A15 Nb3Pt (Pm-3n), Pb substituting for Nb, 1 in 24
functional: MS-PBEl
DOS within ~0.4 eV of EF: 0.945 states/eV per atom

tetragonal Zr4PtSi (P4/mcc)
functional: r2SCAN meta-GGA
heat of formation: -0.80 eV atom⁻¹

Ti2SnN (P63/mmc), Pb substituting for Sn, 1 in 8
functional: HSEsol
DOS within ~0.4 eV of EF: 0.464 states/eV per atom

orthorhombic Sr2AgZn4Ga3 (C222)
functional: AM05
DOS within ~0.4 eV of EF: 0.421 states/eV per atom

In2GaSe2S (P3m1), P substituting for Se (site 2 of 4), 1 in 16
functional: r²SCAN+D3(BJ)
a: 3.892 Å
lattice parameter c: 24.36 Å
average distance from the dopant site to its 3 nearest neighbors: 2.479 Å
change in cell volume per atom: -0.535 %

tetragonal Nb3Si2 (P4/mbm), Ga(Nb) defect (4-fold site), 1 out of 18
functional: r2SCAN meta-GGA
DOS within ~0.4 eV of EF: 0.471 states/eV per atom

cubic Sr2HfAlO6 (Fm-3m), V(Hf)^0 defect, 40-atom supercell, referenced to the pure elements
functional: r2SCAN meta-GGA
defect formation energy: 18.39 eV

tetragonal W4MoO12 (I4/mmm), vanadium substitutional on tungsten, 1 out of 8
functional: GGA-PBEsol
substitution energy E_sub: -1.21 eV

tetragonal CdHg4Se4Te (1 0 0) (I-4m2), d_slab = 4.4 Å
functional: GGA-PBEsol
surface energy γ: 0.18 J m-2

monoclinic Ba2HgAsBi (Cc), V(As)^0 defect, 30-atom supercell, referenced to the pure elements
functional: PET-MAD-S 1.6 (machine-learned potential)
defect formation energy: 1.40 eV

rhombohedral Cd5Zn2S4Se3 (R3m), V(Cd)^0 defect (site 5 of 5), simulation box of 42 atoms
functional: optB88-vdW
highest spin moment of any atom: 0.003 μB

monoclinic CaGaI3 (C2/m), V(Ga)^0 defect, 30-atom supercell, referenced to the pure elements
functional: HSE06 hybrid DFT
remark: doubtful: it includes the strain energy of another functional's geometry
defect formation energy: 1.23 eV